Calculated properties

At the SevenNet-0 (machine-learned potential) level, tetragonal HfTi₂BaO₆ (space group No. 123) shows a formation energy of -2.77 eV/atom.